First-principles data

1. F_O defect in a-Ga-Zn-O (Ga/Zn = 1/1), at an O site with original bond lengths of 1.80 and 1.83 Å (Ga–O) and 1.95 Å (Zn–O), EF at the CBM, relative to ½F₂ and ½O₂: DD-PBE0 (remark: a learned potential made the glass; not checked against measurements; one site in one model) charged-state formation energy (q = +1) 0.32 eV, charged-state formation energy (q = -1) 0.19 eV
2. loss of one H atom from adsorbed CH₃NH to the Al/Sc-terminated Al₃Sc(111) surface, leaving CH₃N* and H*: rev-vdW-DF2 (remark: not checked against measurements) energy of reaction with all species adsorbed separately -0.73 eV
3. Ag(C₃H₄N₂)(H₂O)₂⁺ (aq), T-shaped, singlet, ligand bound by 1 ring N, protonated at ring N; ligand, in any protonation state: imidazole: ωB97M-V/SMD//B3LYP-D4 with no outer waters Ag–N(ring) WBI 0.29, minimum Ag–water Wiberg bond order 0.04, greatest Ag–Ow Wiberg index among the water ligands 0.16
4. perovskite SrHfO₃ with 1 Hf substituting for Sr and 1 Sr vacancy per 8 formula units, Pmm2 symmetry, lowest in energy of the configurations tested, relaxed at zero stress: PBEsol (remark: not checked against measurements) minimum Γ-point optical phonon wavenumber (39-atom cell, without LO/TO splitting) 46 1/cm, highest Γ-point optical phonon frequency (39-atom cell, without LO-TO splitting) 828 1/cm
5. C (Fd-3m), Os(C), net magnetization 1 μB (q = +1), 0 μB (q = 0): r2SCAN (remark: one charge would lose its carrier to a band; this method missed its lab check) (+/0) donor level above the valence band -0.02 eV, (+/0) donor level below the conduction band 4.38 eV
6. amorphous HfAl2O5, reaction Al-O + H2O → Al-OH + H-O of one molecule with one Al-O bond, at one 1.75 Å bond picked as typical, with the attacked Al bonded to 4 O, and the leaving O to 1 Al and 2 Hf at angles of 96° and 126° to the bond: transition-state theory on r2SCAN+rVV10 (remark: not checked against measurements; a learned potential made the glass; other bonds change too; may be several orders of magnitude too high; the search is unsure in glasses with a metal; the attacked bond doesn't fully break; includes a lasting rearrangement of the glass; no tunnelling or back reaction) log₁₀ of the pseudo-first-order rate constant per bond in s⁻¹, in equilibrium with gas at 1 bar and 25 °C -17.4
7. Nb-substituted 2H-MoTe₂ (P63/mmc, 3.12% of Mo replaced, N_Nb = 4.1×10²⁰ cm⁻³), neutral dopants periodically arranged in the layered bulk, cell fixed to the undoped r2SCAN+rVV10 one, spin-orbit interaction omitted: r2SCAN on r2SCAN+rVV10 geometries (remark: the same calculation in HSE06 missed its lab check; the sampled k-points may miss some valleys) hole optical effective mass (undoped host, same hole concentration, jellium background) 1.33 m₀, unscreened plasmon energy of the undoped host at matched hole density in a homogeneous neutralizing background 0.647 eV
8. vanadium on Se's site in free-standing monolayer 2H-WSe2: r2SCAN+rVV10 (remark: such values missed their lab check) (+/0) donor level above the valence band 0.12 eV, (+/0) donor level below the conduction band 1.58 eV, ε(+1/0) vs. vacuum -5.22 eV, (0/-) acceptor level above the valence band 1.49 eV, (0/-) acceptor level below the conduction band 0.21 eV, ε(0/-1) vs. vacuum -3.86 eV
9. HfO₂/nitrided-SiO₂ gate stack on Si(001), Si atom (bonded to 1 O at 1.71 Å and 2 Si at 2.45 Å; 0.0 Å from the defect's centre; at the Si/SiO2 interface at the channel's lower face) at a Si dangling bond (backed by two Si and one O) (charge -1; at the Si/SiO2 interface at the channel's lower face) in a stack: HSE06 ΔSCF (remark: atoms' shifts narrowly missed their lab check; one small model of the interface; the frozen core made Si's shifts 12% too large in test molecules) change in the same atom's Si 2p binding energy on introducing the defect -1.63 eV
10. gas-phase dissociation SnF4(NMe3) → SnF4 + NMe3: PBE0-D3(BJ)//ωB97X-D3(BJ) (remark: not checked against measurements) bond dissociation energy at 0 K 1.42 eV
11. amorphous Ta₅₀Si₂₀N₃₀ with one Ta atom replaced by Ag, avg. over sites: RPBE on r2SCAN geometries (remark: not checked against measurements; a learned potential made the glass; some hops differ from the host atom's; sites were chosen for an easy hop of the host's atom) energy gained on bringing a Ta vacancy from far away to a neighbouring site 0.56 eV
12. wurtzite AlN with Mg on 8.33% of the cation sites and Zr on 8.33% of the cation sites, (0001) film at +3% biaxial strain, one quasi-random Al40Mg4Zr4N48 cell, single domain: PBEsol (remark: not checked against measurements) elastic constant C11 292 GPa, elastic constant C12 107 GPa, elastic constant C13 113 GPa, elastic constant C33 188 GPa, elastic constant C44 113 GPa